DFT results

PBE run on tetragonal ordered Ba₀.₂₅Ca₀.₇₅FCl [I4mm] finished: transverse speed of sound in a polycrystal = 2.083 km/s, elastic Debye temperature = 258.5 K
LDA run on orthorhombic Co₂NiSi₆ (100) [Immm], 5.7 Å film finished: work function = 5.1 eV